## bixbyite In2O3 (Ia-3), substitutional Zn on the In site (Zn(In)), charge +1, spin 1, on the In site with 6 O at a mean 2.19 Å, about C2 symmetry, nucleus: In with 6 O at 2.14 to 2.21 Å, 2.16 Å from the atom with the most spin, mean of 2 alike
DD-PBE0 on HSE06 geometries results
remark: a lower, rearranged state exists
C_Q(¹¹⁵In): -85.8 MHz
local spin population from Voronoi analysis: -0.009 electrons